Simulation summary

Task: estimate the DFT-r2SCAN result for hexagonal iron vanadium oxide FeVO3 in P63/mmc.
Answer: volume 10.4 Å³ per atom